Computed values

Formula	Case	Theory	Remark	Result
ClF3 adsorbed on dried amorphous SiO2, with strained, exposed Si and 1.4 free OH per nm²	coverage 0.69 per nm², intact	rev-vdW-DF2//r2SCAN+rVV10	the same calculation in r2SCAN+rVV10 missed its lab check; one small patch, and a learned potential made the glass; the surface is metastable, as it has a lower form; at best metastable, as a reacted form is lower in r2SCAN+rVV10	adsorption energy (negative if bound) -0.53 eV
amorphous In-Ga-Zn oxide (In:Ga:Zn = 10:1:1)	O atom (neighbours In at 2.05 Å (which has 5 O), In at 2.17 Å (5 O), In at 2.18 Å (6 O), In at 2.26 Å (6 O); 3.9 Å from the defect) at interstitial H (charge -1; as H on metal; nearest metals In at 1.8 Å, In at 1.9 Å, Ga at 3.1 Å, Ga at 3.3 Å and In at 3.3 Å)	LAK on r2SCAN geometries	such values missed their lab check; a learned potential made the glass; usually not the lowest form at this charge; includes a lasting rearrangement of the glass; the sign means little, as η is near 1	¹⁷O quadrupolar coupling constant C_Q -1.74 MHz; ηQ 0.90
dissociation of surface-bound cyclo[CH(SiCl)CHCHCHCH] into cyclo[CH(Si)CHCHCHCH]* and Cl* on Mo3Si(110) terminated by Si	-	harmonic transition-state theory on r2SCAN+rVV10//rev-vdW-DF2	the same calculation in rev-vdW-DF2 missed its lab check on barriers	200 °C forward rate constant, log10(k/s⁻¹) 6.4; 300 °C forward rate constant, log10(k/s⁻¹) 7.8; 400 °C forward rate constant, log10(k/s⁻¹) 8.8; log₁₀(k_−1/s⁻¹), reverse step, per site with θ = 1 for each reacting adsorbate, T = 300 °C 9.9
(100)-cut slab of B1-ZnO (Fm-3m) with 4 cationic layers and vacuum on both sides	bare	HSE06 on r2SCAN+rVV10 geometries	not checked against measurements; the k-mesh can miss a band edge	EA (bulk band edge, mean of both faces) 3.19 eV
NF3 adsorbed on Si0.5Ge0.5(100)-(2×1), with one Cl on each dimer atom	coverage 0.82 per nm², intact	r2SCAN+rVV10	one random arrangement of the alloy; at best metastable, as a reacted form is lower in r2SCAN+rVV10	surface preparation energy (distortion to the adsorption geometry) 0.00 eV; deformation energy of the adsorbate 0.00 eV; E_int between the deformed adsorbate and surface -0.17 eV; nonlocal dispersion component of E_ads -0.11 eV; change in zero-point energy upon adsorption 0.01 eV; highest harmonic vibrational frequency of the adsorbate 1040 cm-1
A-type La2O3	Ce atom occupying a La lattice site	r²SCAN	this charge state isn't settled	minimum Ce–O interatomic distance in charge state -1 2.34 Å; off-center displacement of Ce (charge state -1) 0.07 Å; minimum Ce–O interatomic distance in charge state -3 2.36 Å; off-center displacement of Ce (charge state -3) 0.15 Å
methylated silica glass (SiCOH) with three Si atoms for every two methyl groups (simulation cell Si27C18O45H54)	reaction Si-O + HBr → Si-Br + H-O of one molecule with one Si-O bond, at one 1.62 Å bond picked as typical, with the attacked Si bonded to 4 O, and the leaving O to 2 Si at an angle of 139° to the bond	r2SCAN on r2SCAN+rVV10 geometries	not checked against measurements; the glass is a bond-switching model	pre-reaction complex (PRC) formation energy from the free gas molecule and the empty glass host -0.13 eV
the reaction TiCl4* + AlI2* → AlClI2* + TiCl3* on Al-terminated Al3Ti(110)	-	rev-vdW-DF2	this method missed its lab check; the saddle has no imaginary mode on a rigid slab; the program warned about an electronic state	activation energy Ea (reference: reactants adsorbed separately) 0.45 eV
bare ruthenium(0001)	(1-ethyl-1,4-cyclohexadiene)(ethylbenzene)ruthenium adsorbed on a full inhibitor layer of butanal (bound by butanal → C4H7O* + ½ H2; 3.8 per nm²), less one molecule per cell,, 1.57 nm² cell, gas at 10 Pa	transition-state theory on r2SCAN+rVV10	not checked against measurements; with estimated vibrations	log10 θeq of the intact molecule at 250 °C, neglecting reactions -6.7
(2×1)-reconstructed Si(100) surface with one Si–OH and one Si–H per dimer, all Si–OH on the same side of the row	surface Si atom (bonded to H and 2 Si, and to C of the adsorbate; 1.4 Å below the adsorbate-free surface's top heavy atom) beside reacted CF3COOH (inserted into a surface Si-Si bond), coverage 0.85 per nm²	PBEsol ΔSCF on r2SCAN+rVV10 geometries	other products may be lower	Si 2p3/2 core ionization energy (relative to the vacuum level of the surface with no adsorbate, calibrated using one experimental peak) 104.25 eV; EB(Si 2p3/2) − EB(substrate Si 2p3/2) 0.54 eV
bare TiN(100)	Si atom (in Cl3Si; bonded to 3 Cl, and to Ti of the surface) of reacted SiCl4 (split into Cl3Si (on Ti) and Cl (on Ti)), coverage 0.86 per nm²	RPBE ΔSCF on r2SCAN+rVV10 geometries	not checked against measurements; other products may be lower	work-function-corrected Si 2p3/2 binding energy shift vs. Si with 4 bonded Cl neighbours in SiCl4 vapour (Φ of the adsorbate-free surface added) -5.48 eV
t-Hf0.5Zr0.5O2:Y (P42/nmc) with 6.25% Y on the cation sublattice and 1.56% charge-compensating V_O on the O sublattice	clamped to the polar phase's (001) plane at +1% biaxial strain, in its own lowest orientation, one quasi-random Hf15Zr15Y2O63 cell	HSE06 on r2SCAN+rVV10 geometries	not checked against measurements; the tetragonal cell is distorted, and is tetragonal only on average	computed band gap (counting any defect levels) 5.69 eV
the reaction W((CH3)3CN)2(N(CH3)2)2(g) + 2 SiH3CH3(g) → WSi2(s) + 2 CH3C(CH2)CH3(g) + 2 CH3NCH2(g) + 2 HCN(g) + 7 H2(g)	-	optB88-vdW//rev-vdW-DF2	this method missed its lab check, putting depositions too far uphill	ΔE_rxn (electronic) 7.73 eV; ΔG_rxn (200 °C, each gas at 1 bar) 0.05 eV; ΔG_rxn (300 °C, each gas at 1 bar) -1.28 eV; ΔG_rxn (400 °C, each gas at 1 bar) -2.63 eV
aqueous cleavage of the Ge-Si bond of Ge(OSiH3)3-SiH3 (a cluster model of SiGe under its native oxide) by HF	3 further explicit waters, etchant at 1 mol/L, direct path with no adduct	r2SCAN-D4/SMD//B3LYP-D4	this method missed its lab check; the change with temperature is unreliable; ωB97M-V's barriers for Ge and SiGe are far above those from measured etch rates	log10(k_Eyring/s⁻¹) per bond at 80 °C with 1 mol/L etchant -13.4
aqueous [Mg(C5H7O2)(H2O)4]⁺ ion	octahedral, singlet, ligand bound by 2 carbonyl O; ligand, in any protonation state: acetylacetonate	ωB97M-V/SMD//B3LYP-D4 with no outer waters	-	ε_HOMO -8.673 eV; LUMO energy (may be a diffuse state) 0.490 eV; continuum solvation energy -277.5 kJ mol⁻¹; dipole moment μ about the centre of mass 7.83 D
reaction Ge(SiH3)(OH)2-H + F⁻ (Ge-H cleavage, aqueous, SiGe cluster model)	3 further explicit waters, etchant at 1 mol/L, associative path	ωB97M-V/SMD//B3LYP-D4	this method missed its lab check	Eel(reactant complex) − Eel(separated reactants) -49.1 kJ mol⁻¹; electronic energy of the first saddle point (Ge–F bond formation) measured from the separated reactants -27.4 kJ mol⁻¹; ΔEel (separated reactants → INT1 adduct) -35.8 kJ mol⁻¹; electronic energy of the post-cleavage intermediate Int2 (new ligand on the central atom) relative to the separated-reactant asymptote 66.0 kJ mol⁻¹; third-step (H transfer) transition-state electronic energy relative to the reactants at infinite separation 72.1 kJ mol⁻¹; electronic energy of the post-reaction complex with respect to the separated reactants -44.9 kJ mol⁻¹